Computed values

## Hg₅SSeTe₃ in #8
PBEsol results
volume: 31.3 Å³ per atom

## Fr₅CuO₂Po in #123
LDA+U results
volume: 36.8 Å³ per atom

## AgRb2GaF6 in P-3m1
r²SCAN+SOC results
formation energy: -2.63 eV per atom

## Pd₂InHf in #65
SevenNet-0 (machine-learned potential) results
volume: 18.6 Å³ per atom